Computed values

unpassivated silicon (100) in the p(2×2) tilted-dimer structure, Si atom (in C3H9Si; bonded to 3 C, and to Si of the surface) of reacted SiMe3(OH) (split into C3H9Si (on Si) and OH (on Si)), θ = 0.85 nm⁻²
functional: r2SCAN on r2SCAN+rVV10 geometries
remark: other products may be lower
ground-state Bader charge of Si: 2.39 e
QTAIM charge of Si in the presence of the core hole, including the hole's charge: 0.95 e
number of electrons gained by the adsorbate on core-hole formation from Bader analysis, which overestimates the charge transfer: 1.06

bare CoSi2(111), ending in a Si-Co-Si trilayer, surface Si atom (bonded to 3 Co and 3 Si, and to Se of the adsorbate; level with the adsorbate-free surface's top heavy atom) beside reacted H2Se (split into HSe (on Co and Si) and H (on Co)), coverage 0.91 per nm²
functional: r2SCAN on r2SCAN+rVV10 geometries
remark: other products may be lower
ground-state Bader charge of Si: 0.82 e
QTAIM charge of Si in the presence of the core hole, including the hole's charge: -0.21 e

α-cristobalite SiO2(101) with 4.9 single silanols per nm², Si atom (bonded to 2 H, and to O of the surface) of intact adsorbed SiH2, coverage 0.61 per nm²
functional: r2SCAN on r2SCAN+rVV10 geometries
remark: at best metastable, as a reacted form is lower
ground-state Bader charge of Si: 1.44 e
QTAIM charge of Si in the presence of the core hole, including the hole's charge: 1.22 e
number of electrons gained by the adsorbate on core-hole formation from Bader analysis, which overestimates the charge transfer: 0.34

adsorbate-free β-Si₃N₄(0001), Si atom (bonded to 4 H) of intact adsorbed SiH4, θ = 0.67 nm⁻²
functional: r2SCAN on r2SCAN+rVV10 geometries
remark: the surface is metastable, as it has a lower form; at best metastable, as a reacted form is lower
ground-state Bader charge of Si: 2.58 e
QTAIM charge of Si in the presence of the core hole, including the hole's charge: 1.66 e
number of electrons gained by the adsorbate on core-hole formation from Bader analysis, which overestimates the charge transfer: 0.37